First-principles data

formula & space group & case & functional & remark & result \\
\hline
NaAuSe2 & P21/c & (100) surface, 13.6 Å film & PBEsol & - & electron affinity (EA) 4.3 eV \\
TiTaNb$_{2}$N$_{4}$ & P4mm & neutral vacancy on the titanium sublattice (VTi), 32 atoms per supercell, pure elements as reference & PET-MAD-S 1.6 (machine-learned potential) & - & E$_{form}$ 2.0 eV \\
orthorhombic KCNS(010) surface & - & 13.1 Å thin film & vdW-DF-C09 & - & valence band maximum below the vacuum level 5.8 eV \\
ordered W$_{0.5}$Mo$_{0.5}$SSe & Pmc2$_{1}$ & atomically thin sheet, 1-layer-thick film & HSE06+BSE & - & ground-state direct-exciton binding energy 0.502 eV; lowest bright exciton energy 1.576 eV \\
Sb$_{4}$As$_{2}$SeS$_{2}$ & C2/m & - & r2SCAN & doubtful: it relaxed to a cell whose proportions differ from the given one's by over 8% & average DOS within approximately ±0.4 eV of the Fermi level 0.144 states/eV per atom \\
H$_{2}$InPO$_{5}$(001) surface & P$\bar{1}$ & 13.0 Å thin film & rMS-RPBEl & - & electron affinity (EA) 3.3 eV \\
Cu2HgSiS2Se2 & Fmm2 & Fe substituting for Si, 1 in 4 & HSE06 & doubtful: it includes the strain energy of another functional's geometry & ΔE$_{sub}$ 1.2 eV \\
Ba$_{9}$In$_{4}$N & P$\bar{1}$ & neutral vacancy on the indium sublattice (VIn), 28-atom supercell & PBEsol & - & average DOS within approximately ±0.4 eV of the Fermi level 0.985 states/eV per atom \\
Sr$_{2}$ZrAlO$_{6}$ & Fm$\bar{3}$m & molybdenum on the zirconium site (MoZr), 1 of 4 replaced & r2SCAN & - & average DOS within approximately ±0.4 eV of the Fermi level 0.318 states/eV per atom \\
A15 Ta$_{3}$Sn & - & magnesium on the tantalum site (MgTa), 1 of 24 replaced & HSE06 & - & average DOS within approximately ±0.4 eV of the Fermi level 0.639 states/eV per atom \\
NaYIn$_{2}$I$_{6}$ & R3 & neutral vacancy on the iodine sublattice (VI) (site 1 of 2), 30-atom supercell & EV93 & - & total magnetization of the cell 1.012 μB; maximum local spin moment 0.175 μB \\
La2NBi & P4/nmm & (100) surface, 4.8 Å film & BLYP & - & computed energy gap 0.8 eV \\
Ba$_{5}$BiSbO$_{2}$ & Cm & - & LAK & doubtful: it includes the strain energy of another functional's geometry & E$_{f}$ -1.8 eV atom⁻¹ \\
PtNi$_{2}$Ag$_{3}$O$_{6}$(010) surface & C2/m & 9.0 Å thin film & PBEsol & - & computed energy gap 0.0 eV \\
YAg$_{6}$Al$_{4}$ & P$\bar{6}$m2 & neutral silver self-interstitial ($\mathrm{Ag_{i}}$), 33-atom supercell & HSE06 & - & average DOS within approximately ±0.4 eV of the Fermi level 0.240 states/eV per atom \\
CaMgGa$_{2}$ & P4/mmm & aluminum on the magnesium site (AlMg), 1 of 8 replaced & r2SCAN & doubtful & ΔE$_{sub}$ 0.4 eV \\